Calculated properties

K2TeCl4I2 (space group I4/m, no. 87) by PET-OMat-S (machine-learned potential) => bulk modulus 6 GPa
FeCoB2 (space group Amm2, no. 38) by SevenNet-0 (machine-learned potential) => lowest zone-center optical phonon frequency (negative if imaginary) 182.1 cm-1
MgCd4Se2Te3 (space group R3m, no. 160) by MACE-MPA-0 (machine-learned potential) => ΔEf -0.62 eV/atom
Sr2Ni3Sb4 (space group P-4m2) by DFT (r2SCAN) => cell length a 4.417 Å, c-axis length 10.68 Å, mass density 6.681 g/cm^3, average distance from each atom to its closest neighbor 2.701 Å
Be2BO3H (space group R-3c) by r²SCAN+rVV10 => electron effective mass m* 1.28 m_e
VNi2Se6 (space group C2/m, no. 12) by rVV10 => calculated energy gap 0.00 eV
Mn5Mo2 (space group I4/mmm, no. 139) by r²SCAN+SOC (remark: doubtful) => density of electronic states g(E) within roughly 0.2 eV on either side of the Fermi level 1.008 states/eV per atom, largest local magnetic moment (spin contribution) 3.767 Bohr magnetons, largest orbital moment magnitude on any atom 0.011 Bohr magnetons
BaSrW2O8 (space group I-4, no. 82) by GAM => ΔEf -2.35 eV/atom
Li8TeSe3O16 (space group P2, no. 3) by GW (G0W0 from r²SCAN) => strong-absorption edge at α = 10 × 10⁴ cm⁻¹ 5.861 eV, reflectance at 589 nm 7.669 %, real part of the complex refractive index at 589 nm 1.766, extinction coefficient k at 589 nm 0.000, real part of the complex refractive index at 193 nm 1.994, extinction coefficient k at 193 nm 0.591
CdHg3STe3 (space group Amm2), -1% biaxial strain in the (001) plane by DFT (r2SCAN) => mean atomic volume 32.8 Å^3/atom
HfZr2NiSi4 (space group Pm, no. 6) by DFT (r2SCAN) => mean atomic volume 16.6 Å^3/atom
IrCo3Ni2 (space group Amm2) by DFT (r2SCAN) => longitudinal wave velocity of the polycrystalline aggregate 5.646 km/s, speed of sound (shear waves, polycrystal) 2.958 km/s, Debye temperature from elastic constants 437.6 K